We ran GGA-PBEsol on FeMgPt2 (space group P4/mmm, tetragonal) and found that its lowest optical-branch frequency at the BZ center (negative for an imaginary mode) is 83.64 cm^-1.

When Mg2SeTe (space group R-3m, rhombohedral) (at p = 1 GPa) is calculated with r²SCAN (remark: doubtful), the average lattice thermal conductivity at 300 K is 3.063 W/(m K), the in-plane (⊥ c) lattice thermal conductivity at 300 K is 2.930 W/(m K), the κph ∥ c at 300 K is 3.328 W/(m K) and the κl,avg (300 K, no isotope scattering) is 3.108 W/(m K).